Simulation summary

We ran PBEsol on MgCd₃S₃Se (P3m1) (-1.2% biaxial strain parallel to (0001)) (remark: without LO-TO splitting) and found that its highest zone-center phonon is 322 cm⁻¹.